Computed values

| Formula | Case | Method | Remark | Thermochemical threshold Eth(0 K) [eV] |
|---|---|---|---|---|
| the gas-phase dissociative electron attachment e⁻ + InMe2(nPr) → InMe(nPr)⁻ + CH3 | - | B2GP-PLYP-D3(BJ)//ωB97X-D3(BJ) | not checked against measurements | 1.39 |
| gas-phase negative ion formation via e⁻ + GeH(NH2)3 → Ge(NH2)3 + H⁻ | - | ωB97M-V//ωB97X-D3(BJ) | not checked against measurements | 2.65 |
| dissociative (e,2e) ionization of gas-phase FeCl(CO)3 to CO⁺ and neutral FeCl(CO)2 | - | r2SCAN-D4//ωB97X-D3(BJ) | not checked against measurements; a ground state's spin is unsure | 15.09 |
| gas-phase ion-pair dissociation e⁻ + PClBr2 → PBr2⁺ + Cl⁻ + e⁻ | - | CCSD(T)//ωB97X-D3(BJ) | not checked against measurements | 8.04 |
| the gas-phase dissociative ionization e⁻ + C3F6 → CF3CFCF + F⁺ + 2 e⁻ | parent molecule: hexafluoropropene | PBE0-D3(BJ)//ωB97X-D3(BJ) | - | 22.76 |
| gas-phase dissociative electron attachment e⁻ + SeHPh → SeH⁻ + Ph | - | r2SCAN-D4//ωB97X-D3(BJ) | not checked against measurements | 0.90 |
| reaction LuOF(g) + e⁻ → LuO⁻(g) + F(g) | - | r2SCAN-D4//ωB97X-D3(BJ) | not checked against measurements | 4.38 |
| gas-phase dissociative ionization e⁻ + SiF2(NMe2) → SiF2 + NMe2⁺ + 2 e⁻ | - | PBE0-D3(BJ)//ωB97X-D3(BJ) | not checked against measurements; a ground state's spin is unsure; the ion is taken intact, though it has a lower isomer | 10.80 |
| the gas-phase dissociative ionization e⁻ + Mo(NtBu)2(NH2)2 → Mo(NtBu)2(NH2) + NH2⁺ + 2 e⁻ | - | ωB97M-V//ωB97X-D3(BJ) | not checked against measurements | 14.65 |
| the gas-phase dissociative electron attachment e⁻ + HfF3(NMe2) → HfF2(NMe2)⁻ + F | - | PBE0-D3(BJ)//ωB97X-D3(BJ) | not checked against measurements | 6.06 |
| gas-phase ion-pair formation e⁻ + GeH3(NEtMe) → GeH2(NEtMe)⁺ + H⁻ + e⁻ | - | CCSD(T)//ωB97X-D3(BJ) | not checked against measurements | 8.97 |
| gas-phase dissociative ionization e⁻ + AsHEt → AsH⁺ + C2H5 + 2 e⁻ | - | r2SCAN-D4//ωB97X-D3(BJ) | not checked against measurements | 12.03 |
| gas-phase dissociative ionization e⁻ + GaMe2(NMe3) → GaMe(NMe3)⁺ + CH3 + 2 e⁻ | - | r2SCAN-D4//ωB97X-D3(BJ) | not checked against measurements | 7.91 |
| gas-phase dissociative electron attachment e⁻ + SiH3(SiMe3) → SiH3 + SiMe3⁻ | - | ωB97M-V//ωB97X-D3(BJ) | not checked against measurements | 2.49 |
| Cl-atom loss on electron ionization of gaseous MoCl(CO)3 (products: Mo(CO)3⁺ + Cl + 2 e⁻) | - | B2GP-PLYP-D3(BJ)//ωB97X-D3(BJ) | not checked against measurements | 11.77 |
| gas-phase dissociative ionization e⁻ + GeMe3(SiCl3) → GeMe3 + SiCl3⁺ + 2 e⁻ | - | r2SCAN-D4//ωB97X-D3(BJ) | not checked against measurements | 11.10 |